When elemental iron (Fe) [Im-3m] (under [111] uniaxial tensile stress) is calculated with PBEsol, the interatomic distance for the most elongated Fe–Fe neighbor pair under 0% tensile strain is 2.415 Å, the interatomic distance for the most elongated Fe–Fe neighbor pair under 1% tensile strain is 2.439 Å, the interatomic distance for the most elongated Fe–Fe neighbor pair under 2.5% tensile strain is 2.475 Å, the interatomic distance for the most elongated Fe–Fe neighbor pair under 5% tensile strain is 2.535 Å, the interatomic distance for the most elongated Fe–Fe neighbor pair under 7.5% tensile strain is 2.596 Å and the interatomic distance for the most elongated Fe–Fe neighbor pair under 10% tensile strain is 2.656 Å.